Calculated properties

## β-Ga2O3 (C2/m), Be on Ga's site next to Fe on Ga's site, in its lowest form at each charge
r2SCAN meta-GGA results
remark: the supercell may bias an open shell's anisotropy; not checked against measurements
minimum principal component of the elastic dipole tensor, charge state -1, Fermi level at the valence band maximum (positive for expansion): -7.2 eV
middle eigenvalue of the elastic dipole tensor, charge state -1, EF at the valence band maximum (positive for lattice expansion): -7.0 eV
maximum principal elastic dipole, charge -1, EF − E_VBM = 0 (positive for expansion): -4.4 eV

## In-Ga-O in the amorphous phase (In:Ga at. ratio 1:2), O atom (bonded to 2 In and 2 Ga at 1.91 to 2.17 Å), pristine, quenched model 4
HSE06 on r2SCAN geometries results
remark: such values missed their lab check; a learned potential made the glass
C_Q (e²qQ/h) of ¹⁷O: -1.66 MHz

## hydroxylated m-HfO2(-111) with 2.3 terminal and 2.3 bridging OH groups per nm², band of the rock of CH3 bonded to C (mixed with the twist of CH2 bonded to Al and C; wag of CH2 bonded to Al and C; the lower in wavenumber of 2 such; 4 modes per cell) at the reacting site after the step O-H* + AlEt3 → O-AlEt2* + C2H6, cell covering 1.3 square nanometres
DFT (PBEsol) results
remark: such values missed their lab check in r2SCAN+rVV10; the product may have lower forms
intensity-weighted harmonic frequency ΣI_iω_i/ΣI_i: 906 cm⁻¹

## TiSi2 (Fddd), randomly placed Al atoms on Si sites, 11.9 per 100 lattice sites, or 18% of the Si sites, atoms at rest, averaged over directions
PBEsol + Kubo-Greenwood results
residual (zero-temperature) resistivity: 29.5 μΩ cm
concentration-normalised residual resistivity of the defects: 2.5 μΩ cm per % of sites

## amorphous In-Ga-Zn oxide (In:Ga:Zn = 2:1:2), O atom (bonded to 2 In and 1 Zn; 2.67 Å from the defect) at an O vacancy holding two H (charge 0; as two H on metals; the missing O was bonded to 3 In and 1 Zn; nearest metals In at 2.0 Å, Zn at 2.1 Å, In at 2.2 Å, In at 2.3 Å and Zn at 3.6 Å)
r2SCAN meta-GGA results
remark: not checked against measurements; a learned potential made the glass; with the core hole its sign may differ
initial-state O 1s core-level shift (CLS) from the mean O binding energy in the defect-free film: -0.19 eV
initial-state O 1s core-level shift (CLS) from the same atom's binding energy in the pristine structure: -0.03 eV

## an extra V atom in amorphous Ni55W45, relaxed from the largest voids, mean over sites
PBEsol on r2SCAN geometries results
remark: the same calculation in r2SCAN missed its lab check; a learned potential made the glass; single hops understate the barrier to diffusion
lowest hopping barrier (single jump): 2.46 eV

## O vacancy in W(110)/a-Al2O3/W(110) with Δn_O = +6.2 nm⁻², amorphous Al2O3 region, 5.7 Å away from the last atomic plane of the electrode at interface 2, bonded to 3×Al, 8.8×10¹³ cm⁻²
HSE06 hybrid DFT results
remark: one site in one model
equilibrium defect charge state at the electrode's Fermi level: 0.00 e
electrons donated by the defect to the electrode (Bader): 0.01
shortest distance across the vacancy, Al-Al: 2.89 Å

## Hf0.5Zr0.5O2:Ba (3.12 cat%) in the monoclinic P21/c phase with compensating V_O on 1.56% of sites, on a (001) polar-phase template at +2% epitaxial strain, in its own energetically favored orientation, one Zr16Hf15BaO63 quasirandom configuration
HSE06 on r2SCAN+rVV10 geometries results
remark: not checked against measurements
relative energy (polar Pca2_1 film = 0): -73.4 meV per formula unit

## amorphous indium gallium zinc oxide with an atomic ratio of In:Ga:Zn = 2:3:1, O atom (bonded to 2 In, 1 Ga and 1 Zn at 1.97 to 2.41 Å), pristine, quenched model 4
HSE06 on r2SCAN geometries results
remark: such values missed their lab check; a learned potential made the glass
C_Q (e²qQ/h) of ¹⁷O: 5.91 MHz

## amorphous SiO2 with 4.1×10¹⁴ F atoms/cm², etch step (*O)2SiF2 + CF3(g) → (*O)SiF2(CF3) + *O• (CF3• breaking the Si-O back bond, from the Si side; once the site has reacted with 1 HF), four-coordinate silicon site, initial bond distances 1.56 and 1.57 Å to fluorine, 1.60 and 1.60 Å to oxygen, 1.45 nm² cell
transition-state theory on r2SCAN+rVV10 results
remark: this method missed its lab check on barriers; one patch of a glass that a learned potential made; one site of one small amorphous model; semilocal DFT tends to lower or remove radicals' barriers; the surface is metastable, as it has a lower form
log10 of the rate per empty site in s⁻¹ for gas-phase reactant at 1 Torr crossing the barrier at 25 °C: -37.7
log10 of the rate per empty site in s⁻¹ for gas-phase reactant at 1 Torr crossing the barrier at 250 °C: -20.7
log10 of the rate per empty site in s⁻¹ for gas-phase reactant at 1 Torr crossing the barrier at 600 °C: -11.4
log10 of the rate constant (s⁻¹) from the adsorbed state at 25 °C: -31.3
log10 of the rate constant (s⁻¹) from the adsorbed state at 250 °C: -12.8
log10 of the rate constant (s⁻¹) from the adsorbed state at 600 °C: -3.0

## GaAs (space group F-43m) doped with 6.9×10²⁰ cm⁻³ Sc occupying 3.12% of the Ga sublattice, periodic dopants in charge state q = 0, undoped lattice parameters from r2SCAN
r2SCAN meta-GGA results
remark: not checked against measurements
calculated lattice-strain contribution to the doping-induced band gap change: -0.068 eV

## c-In2O3, defect pair of a substitutional silicon impurity at the indium site and a substitutional aluminum impurity at the indium site (SiIn–AlIn), charge +1, C1 symmetry, local vibrational mode: the 7th highest of 8 found about its light atoms, mostly of atoms other than the defect's Si and Al, in a phonon gap
r2SCAN meta-GGA results
remark: the structure may be metastable in r2SCAN; the defect has a further local mode, which wasn't calculated
mode kinetic energy fraction on O at 1.67 Å from the defect's Si: 0.02

## rutile SnO2, substitutional chromium impurity at the tin site (CrSn), ground-state structure at each charge state q
DD-r2SCAN results
remark: not checked against measurements
defect relaxation volume in charge state -1 at EF = E_VBM: -3.5 Å3
relaxation volume for q = -1, EF at the CBM: -12.1 Å3

## second intermediate in the aqueous cleavage of the Si-Si bond of SiF3-SiF3 (a cluster model of silicon) by HF2⁻, 3 further explicit waters, etchant at 1 mol/L, associative path; at this point: adduct
ωB97M-V/SMD//B3LYP-D4 results
WBI(Si–Si_leaving): 0.72
IAO net charge q(Si) of the central atom: 1.71 e
IAO charge on the leaving Si: 1.42 e

## surface reaction CH3CH2I_ads → CH3CHI_ads + H_ads on Mo(110) with 5.3 × 10¹⁴ cm⁻² of preadsorbed Br, 1.12 nm² of surface per periodic cell
harmonic transition-state theory on RPBE//rev-vdW-DF2 results
remark: the layer rearranges into a higher form than its reference, and a lower one may exist; the path may rise further; any barrier to entering the layer is left out; only an estimate, as no saddle converged; further bonds break past the saddle
log10(reaction probability per collision from the gas) at 300 °C, site blocking by the layer ignored: -20.4

## P42/nmc-phase Hf0.5Zr0.5O2 whose cation sites are 12.5% Y and whose O sites are 3.12% vacant, the vacancies compensating the dopant, on a (001) polar-phase template at +2% epitaxial strain, in its own energetically favored orientation, one Hf14Zr14Y4O62 quasirandom configuration
HSE06 on r2SCAN+rVV10 geometries results
remark: the same calculation in r2SCAN+rVV10 missed its lab check; the tetragonal cell is distorted, and is tetragonal only on average
relative energy (polar Pca2_1 film = 0): 12.4 meV per formula unit